Simulation summary

- Re (P63/mmc), Ni on Re's site at the I2 stacking fault on (0001): PBEsol on r2SCAN geometries (remark: not checked against measurements) segregation energy at the site closest to the fault plane (negative = bound) 0.165 eV, minimum segregation energy among sites near the fault, negative if attractive 0.020 eV
- SiC (P6₃mc), substitutional Sc on the Si site at the (4,2) single Shockley stacking fault on the (0001) plane, 6H stacking, Zhdanov indices ordered towards the Si face, total charge -1 e: PBEsol on r2SCAN geometries (remark: not checked against measurements) dopant segregation energy at the site closest to the fault plane, taken from the side of the polar fault with the lower dopant energy, negative values meaning segregation is favored 0.129 eV, dopant segregation energy at the most favorable site near the fault, taken from the side of the polar fault with the lower dopant energy, negative values meaning segregation is favored -0.064 eV
- ZnO (P6₃mc), Cd_Zn at the (112̄0) prismatic stacking fault, 1/2[11̄01] translation, in the 0 charge state: r2SCAN (remark: not checked against measurements) segregation energy at the site closest to the fault plane (negative = bound) -0.133 eV
- W (Im3̄m), substitutional Ca solute on the W site at a coherent (112) twin boundary: RPBE on r2SCAN geometries (remark: not checked against measurements; the reference site may not be converged) segregation energy at the site closest to the fault plane (negative = bound) -0.139 eV, minimum segregation energy among sites near the fault, negative if attractive -0.257 eV
- Ag (Fm3̄m), Be replacing Ag at the peak of the γ-surface path for a 1/6[112̄] displacement on (111): PBEsol on r2SCAN geometries (remark: not checked against measurements) segregation energy at the site closest to the fault plane (negative = bound) -0.031 eV
- Nb (Im3̄m), Rh replacing Nb at the peak of the γ-surface path for a 1/2[11̄1] displacement on (110): r2SCAN (remark: not checked against measurements) segregation energy at the site closest to the fault plane (negative = bound) 0.239 eV, minimum segregation energy among sites near the fault, negative if attractive 0.036 eV, change in fault energy per 1% of sites, estimated for a dilute random solid solution 17.9 mJ/m²
- GaP (F4̄3m), substitutional Ti solute on the Ga site at a coherent (111) twin boundary, rotational twin, charge state +1: PBEsol on rescaled r2SCAN geometries (VASP) (remark: not checked against measurements; uncertain by about 0.005 eV from the potential step across the fault) dopant segregation energy at the site closest to the fault plane, taken from the side of the polar fault with the lower dopant energy, negative values meaning segregation is favored -0.054 eV
- Zr (P6₃/mmc), Ga substituting for Zr at the I2 intrinsic stacking fault on (0001): r2SCAN (remark: not checked against measurements) segregation energy at the site closest to the fault plane (negative = bound) -0.258 eV
- Al (Fm-3m), Cr on Al's site at the top of the slip by 1/6[11-2] on (111): PBEsol on r2SCAN geometries (remark: not checked against measurements; this method finds another magnetic state) segregation energy at the site closest to the fault plane (negative = bound) 0.162 eV, minimum segregation energy among sites near the fault, negative if attractive -0.004 eV
- Al₃Sc (Pm3̄m), Al-site Ni at the (111) superlattice intrinsic stacking fault, displacement vector 1/3[1̄1̄2]: r2SCAN (remark: not checked against measurements; the reference site may not be converged) segregation energy at the site closest to the fault plane (negative = bound) -0.254 eV, change in fault energy per 1% of sites, estimated for a dilute random solid solution -8.0 mJ/m²
- B_Ta in TaSi₂(101̄2) (Si-terminated, site depth 3.3 Å), boron relaxes away from the ideal site: RPBE on rescaled rev-vdW-DF2 geometries (remark: the same calculation in rev-vdW-DF2 missed its lab check on pure metals; metastable, as the impurity lies lower away from the site; reference state: metastable, as the impurity lies lower away from the site) ΔE_seg (this site minus the equivalent site at 4.2 Å depth) -0.93 eV
- Ir (Fm-3m), Au on Ir's site at the intrinsic stacking fault on (111): PBEsol on r2SCAN geometries (remark: not checked against measurements) segregation energy at the site closest to the fault plane (negative = bound) -0.144 eV
- TiN (Fm3̄m), Ru replacing Ti at the peak of the γ-surface path for a 1/2[11̄0] displacement on (110): r2SCAN (remark: not checked against measurements; the reference site may not be converged) segregation energy at the site closest to the fault plane (negative = bound) -0.996 eV
- InN (P63mc), N vacancy at the inversion domain boundary of the type IDB* on (10-10), charge +1: HSE06 on r2SCAN geometries (remark: not checked against measurements) segregation energy at the site closest to the fault plane (negative = bound) -0.195 eV
- AlN (P6₃mc), helium interstitial at the I_2 intrinsic stacking fault on the (0001) plane, in the q = 0 charge state: r2SCAN (remark: not checked against measurements) segregation energy at the lowest-energy site in the fault (negative = bound) 0.313 eV, minimum segregation energy among sites near the fault, negative if attractive -0.007 eV
- CoSi(100) slab with one Mg atom substituted at the Si site 3.0 Å below its Co/Si-terminated surface: rev-vdW-DF2 (remark: this method missed its lab check on pure metals) ΔE_seg (this site minus the equivalent site at 4.4 Å depth) 0.01 eV
- AlP (F4̄3m), Te substituting for P at an intrinsic stacking fault (ISF) on (111), in the q = +1 charge state: PBEsol on rescaled r2SCAN geometries (VASP) (remark: not checked against measurements; uncertain by about 0.005 eV from the potential step across the fault) dopant segregation energy at the site closest to the fault plane, taken from the side of the polar fault with the lower dopant energy, negative values meaning segregation is favored 0.037 eV, dopant segregation energy at the most favorable site near the fault, taken from the side of the polar fault with the lower dopant energy, negative values meaning segregation is favored -0.013 eV
- GaAs (F4̄3m), Ge_Ga at the (110) APB, with an in-plane translation away from the ideal structure, q = +1: PBEsol on rescaled r2SCAN geometries (VASP) (remark: not checked against measurements) segregation energy at the site closest to the fault plane (negative = bound) -0.318 eV
- Pt (Fm-3m), Te on Pt's site at the intrinsic stacking fault on (111): RPBE on r2SCAN geometries (remark: not checked against measurements) segregation energy at the site closest to the fault plane (negative = bound) -0.273 eV
- RhAl (Pm3̄m), Pd_Al at the (110) APB, R = 1/2[11̄1], after in-plane sliding away from the ideal structure: r2SCAN (remark: not checked against measurements; the reference site may not be converged) segregation energy at the site closest to the fault plane (negative = bound) 0.143 eV
- single Si antisite atom on the Ir sublattice, 0.6 Å beneath the Si-terminated (011) surface of IrSi, axis convention b < a < c, Si relaxes away from the substitutional site: rev-vdW-DF2 (remark: this method missed its lab check on pure metals; metastable, as the impurity lies lower away from the site; reference state: a whole plane shifted sideways, so it may depend on the slab's size) ΔE_seg (this site minus the equivalent site at 3.5 Å depth) -0.66 eV
- BAs (F-43m), Al on B's site at the coherent twin boundary on (111), a rotation twin, charge 0: r2SCAN (VASP) (remark: not checked against measurements) segregation energy at the site closest to the fault plane (negative = bound) -0.079 eV
- InSb (F-43m), As on In's site at the intrinsic stacking fault on (111), charge 0: PBEsol on rescaled r2SCAN geometries (VASP) (remark: not checked against measurements; the reference site may not be converged) segregation energy at the site closest to the fault plane (negative = bound) -0.040 eV
- Si (P6₃/mmc), interstitial Na at the I3 (T2) stacking fault on (0001), in the q = +1 charge state: HSE06 on r2SCAN geometries (VASP) (remark: not checked against measurements) E_seg at the lowest-energy site in or beside the fault (negative means bound) 0.008 eV